DFT results

Formula, Space group, Case, Method, Result
Ho2Co2Ga, "Immm, no. 71", (011) surface plane, DFT-r2SCAN, work function 3.9 eV
YIn2Pb, "P4/mmm, no. 123", (101) surface plane, DFT-r2SCAN, work function 3.9 eV
211 MAX phase Zr2AlC, -, hydrogen interstitial, DFT-r2SCAN, binding energy of one added H atom 0.50 eV; volume that one added H atom takes up 0.9 Å³; change of the cell's net moment with one H atom added 0.00 μB
PtN2, Pa-3, -, DFT-HSE06, theoretical band gap 2.5 eV
Al15Sn8MoO32, "P1, no. 1", -, DFT-r2SCAN, bulk modulus 60 GPa
Sc3Se2S, "Immm, no. 71", (103) surface plane, DFT-r2SCAN, surface energy 0.5 J/m²
wolframite-type magnesium tungsten oxide, -, -, r2SCAN+rVV10, shear modulus 71 GPa; Young's modulus 184 GPa
ScTiVO4, "P4322, no. 95", -, r2SCAN+U, theoretical least direct gap 1.23 eV